Computed values

| Crystal | Symmetry | Case | lab value | Method | Remark | Result |
|---|---|---|---|---|---|---|
| CsAgO | Cmcm | - | CsAgO (KAgO type, I-4): density 5.26 g/cm³ (X-ray density) | r2SCAN | - | mass density 4.728 g cm⁻³; average distance from each atom to its closest neighbor 2.362 angstrom; lattice parameter a 5.775 angstrom; lattice parameter b 11.25 angstrom; c 5.553 angstrom; mean separation ⟨d⟩ between silver and its 2 closest neighbors 2.052 angstrom |
| Ir2Cu3Ni3 | P2/m | 3 + 3 superlattice | - | r2SCAN+rVV10 | - | magnetic moment per atom 0.38 μB/atom |
| C | - | sheet | - | HSE06 | doubtful | E_vac − E_F 4.27 eV |
| Ti4CoNiCu2 | P4mm | 1 + 1 superlattice | - | PBE | - | volume per atom 14.0 Å^3/atom |
| Au3CuSb4 | P2/m | - | - | r2SCAN+rVV10 | doubtful: it includes the strain energy of another functional's geometry | heat of formation 0.02 eV/atom |
| Fe2PtPd | Pmmm | - | - | rSCAN | - | theoretical band-gap energy 0.00 eV |
| Ti2Mo2CN | Imm2 | - | - | PET-OMAD-S (machine-learned potential) | - | heat of formation -0.74 eV/atom |
| zinc-blende AlAs | F-43m | - | bulk modulus 78.1 GPa | GFN1-xTB (tight binding) | - | K_0 67 GPa |
| CaLa | P4/nmm | 2 + 2 superlattice | - | PBEsol | - | mass density 3.974 g cm⁻³; average distance from each atom to its closest neighbor 3.632 angstrom; lattice parameter a 3.717 angstrom; c 10.82 angstrom; mean separation ⟨d⟩ between calcium and its 12 closest neighbors 3.814 angstrom; mean separation ⟨d⟩ between lanthanum and its 12 closest neighbors 3.697 angstrom |
| HfSTe | P3m1 | - | - | rev-vdW-DF2 | - | heat of formation -1.38 eV/atom |
| Al2Ga2P3N | Amm2 | 1 + 1 superlattice | - | PET-OMAD-S (machine-learned potential) | - | volume per atom 17.6 Å^3/atom |
| ZrWN2 | P-6m2 | - | - | PBE | - | density of states within about 0.4 eV of the Fermi energy 0.404 states/eV per atom |
| Pb2HfZrO6 | P4mm | 2 + 2 superlattice | - | WC | doubtful: it includes the strain energy of another functional's geometry | heat of formation -2.72 eV/atom |
| YInAlN3 | P3m1 | - | - | PBEsol0 | - | theoretical band-gap energy 3.36 eV |
| Ag2YInTe4 | I-4 | 1 + 1 superlattice | - | PET-OMat-S (machine-learned potential) | - | shear modulus (VRH average) 7.65 GPa; Young's modulus (Voigt–Reuss–Hill average) 21.37 GPa; highest zone-center phonon frequency of the computed cell 173.7 cm^-1; Voigt-Reuss-Hill Poisson ratio ν_VRH 0.396; longitudinal sound speed in the polycrystalline material 2.897 km/s; polycrystalline shear wave velocity 1.200 km/s |
| Cd4TeSSe2 | P2/m | 2 + 2 superlattice | - | PBE | - | volume per atom 25.2 Å^3/atom |
| Co2Ni2SiGe3 | P1 | 2 + 2 superlattice | - | PBEsol | - | density of states within about 0.4 eV of the Fermi energy 0.371 states/eV per atom |
| MnCoRu2O6 | R3 | 1 + 1 superlattice | - | r2SCAN | not the ground state | density of states within about 0.4 eV of the Fermi energy 0.490 states/eV per atom; spin polarization near the Fermi level -60.22 %; largest on-site spin moment 2.701 μB |
| YFeNi3Pt | P-6m2 | - | - | r2SCAN | - | theoretical band-gap energy 0.00 eV |
| BaSrTiSnO6 | P4mm | 1 + 1 superlattice | - | LDA | doubtful | m_e* 0.62 m₀ |
| antiperovskite ZnCNi3 | - | - | - | PBE | - | heat of formation -0.08 eV/atom |
| CdSc2Se4 | - | freestanding sheet, two layers, turned 180°, Se over Sc | - | PBEsol | doubtful | electron affinity 4.30 eV |
| CdHgZn2S2Se2 | P3m1 | 1 + 1 superlattice | - | PBEsol | - | m_e* 0.07 m₀ |
| Cu2TaNbO6 | R-3 | 1 + 1 superlattice | - | LDA | - | mass density 7.720 g cm⁻³; average distance from each atom to its closest neighbor 1.944 angstrom; lattice parameter a 5.114 angstrom; c 14.16 angstrom; mean separation ⟨d⟩ between niobium and its 6 closest neighbors 1.991 angstrom; mean separation ⟨d⟩ between tantalum and its 6 closest neighbors 1.990 angstrom |